HISS gives a (100) slab of Ag1 Cu2 Ni1 (I4/mmm) (3.7 Å thick layer) a density of electronic states g(E) within roughly 0.2 eV on either side of the Fermi level of 0.336 states/eV per atom.

r2SCAN+D3(BJ) gives a neutral zirconium vacancy (V(Zr)) (site 1 of 2) in C5 Nb1 Zr4 (R-3m) (30-atom supercell) a density of electronic states g(E) within roughly 0.4 eV on either side of the Fermi level of 0.234 states/eV per atom.

DFT (LDA) predicts that tin replacing magnesium (Sn(Mg)) in Mg2 O4 Si1 (Fd-3m) (sublattice concentration 1/16) (remark: doubtful: it includes the strain energy of another functional's geometry) has a substitutional energy of 6.4 eV.

r2SCAN+D3(BJ) gives As2 S3 Sb4 Se6 (P-1) an orientationally averaged effective hole mass (harmonic average) of 0.291 m_0, a median photon energy hν for optical transitions of 2.560 eV and a ΔE_mix vs. R-3m Sb2SSe2 and R-3m As2SSe2 of -1.359 meV per atom.

PET-OMat-S (machine-learned potential) gives the (010) surface of K2CdO2 (Pbcn) (6.1 Å film) a surface energy γ of 0.6 J/m2.

MS1 gives At6 Rb2 Te1 (I4/m) an orientationally averaged effective hole mass (harmonic average) of 0.776 m_0.

SOGGA gives a (110) slab of Al1 Cr4 (thickness ≈ 9 Å, indexed as {310} in the underlying cubic cell, Mn substituted for the outermost Cr) (remark: doubtful) a net magnetization of 0.3 μB per atom.

DFT-HSE06 predicts that B1 Ga1 Ru2 (P21/m) has a density of electronic states g(E) within roughly 0.4 eV on either side of the Fermi level of 0.260 states/eV per atom.

SOGGA11 predicts that nickel replacing platinum (Ni(Pt)) (4-fold site) in Ag1 Pt3 Sn4 Sr2 (P-4m2) (sublattice concentration 1/12) has a density of electronic states g(E) within roughly 0.4 eV on either side of the Fermi level of 0.461 states/eV per atom.

PBEsol+DMFT gives Nb1 Pt6 Ti1 (P4/mmm) a calculated bandgap energy of 0.0 eV.

PET-OMat-S (machine-learned potential) predicts that MgNb2Ir2 (P4/mbm) has a compression modulus of 184 GPa.

DFT-HSE06 gives the (010) surface of TlGeI3 (Pnma) (4.3 Å film) an ionisation energy of 6.4 eV.

DFT-PBEsol predicts that Li substituting for Ni in ZrNiAuAl (P-6m2) (1 in 8) has a substitutional energy of 0.9 eV.

DFT-HSE06 predicts that the neutral germanium self-interstitial (Ge(i)) in ordered Sn0.1Ge0.3Si0.6 (I-4m2) (30-atom simulation cell, with respect to the elemental phases) (remark: doubtful: it includes the strain energy of another functional's geometry) has an E_f of 4.1 eV.

HISS+SOC predicts that the (100) surface of NaCa3Bi2H (Immm) (4.6 Å film) has a CBM depth below vacuum of 1.9 eV.

DFT-r2SCAN gives a (010) slab of Pd1 Ru3 Si3 Zr2 (Amm2) (21.7 Å thick layer) a mean NN distance of 2.500 Å, a z_max − z_min of the slab's atomic positions of 20.37 Å and a shortest interatomic distance of 2.341 Å.